Calculated properties

DFT-PBE run on TiSi2NbC4 (#156), ε_biax = -2.4% in the (0001) plane finished: average DOS within approximately ±0.2 eV of the Fermi level = 0.320 states/eV per atom
PET-OMat-S (machine-learned potential) run on Sn3Zn3As4 (P-42m) finished: mean atomic volume = 26 Å3/atom
rSCAN run on AlB2 (#191), ε_biax = +0.75% in the (10-10) plane finished: mean atomic volume = 8 Å3/atom
DFT-PBE run on Sn2HfRuO6 (#12) finished: mean atomic volume = 13 Å3/atom
HSE06@PBE run on Ba2ZnMoO6 (#225), ε_biax = -1.5% in the (001) plane finished: calculated bandgap = 4.1 eV
DFT-PBEsol run on ZnSiO3 (#44), input structure: Imm2 finished: calculated bandgap = 2.5 eV
PET-OMat-S (machine-learned potential) run on ordered FeAs0.5Sb0.5 (#38), ε_biax = +1% in the (001) plane finished: mean atomic volume = 16 Å3/atom
optB88-vdW run on SnGeO4 (I41/a) finished: calculated bandgap = 0.8 eV
HSE06@PBE run on cubic CsSnBr3 (#221), +2% axial strain in the [110] direction finished: calculated bandgap = 1.2 eV
HSE06@PBE run on As2Se3, sheet finished: calculated bandgap = 1.2 eV
DFT-PBEsol run on Na2LiSbO4 (#187), ε_biax = +1% in the (0001) plane finished: strain perpendicular to the (0001) plane = -0.888 %
DFT-PBE run on In3Cu5O4 (#6), at 8 GPa finished: mean atomic volume = 14 Å3/atom
DFT-PBEsol run on HfNI, two-dimensional crystal, biaxially strained in plane by -1% finished: ionization energy = 4.9 eV
revPBE run on ScInAl2O6 (#164) finished: calculated bandgap = 3.1 eV
DFT-PBE run on Cd2InGaO5 (#194) (remark: doubtful: the gap is so narrow that the bands may be inverted) finished: average electron effective mass = 0.10 mₑ
PET-OMAD-S (machine-learned potential) run on WPCl, two-dimensional crystal (remark: without LO-TO splitting) finished: highest optical phonon frequency at Γ = 386 1/cm
DFT (LDA) run on YScTa2O8 (P2), -0.75% uniaxial strain along [100] finished: lattice parameter a = 4.927 Å, lattice parameter b = 5.537 Å, unit-cell parameter c = 5.142 Å, ρ = 7.404 g cm⁻³, mean distance to the closest neighbouring atom = 1.953 Å, minimum distance from Y to its nearest neighbors = 2.171 Å
DFT-r2SCAN run on rhombohedral Al4C3, ε_biax = +3% in the (0001) plane finished: calculated bandgap = 1.6 eV [experiment: unstrained Al4C3 (R-3m): band gap 2.0 eV (approximate value)]
DFT (LDA) run on NbPtTe4 (#10), lattice parameters set to VPtTe4 values finished: calculated bandgap = 0.0 eV
PET-OMat-S (machine-learned potential) run on Sc5Ga2N7 (#166) finished: mean atomic volume = 11 Å3/atom
PET-OMAD-S (machine-learned potential) run on C3Hf3N8 (#44) (remark: without LO-TO splitting) finished: highest optical phonon frequency at Γ = 1356 1/cm
DFT-PBEsol run on LaYO3 (#12), ε_biax = -2% in the (001) plane finished: mean atomic volume = 14 Å3/atom
DFT-PBEsol run on In4AlN5 (R3m) finished: mean atomic volume = 14 Å3/atom
HSE03 run on Cr2F5 (#15), AFM, alternating (001) planes finished: net spin moment = 0.0 μB/atom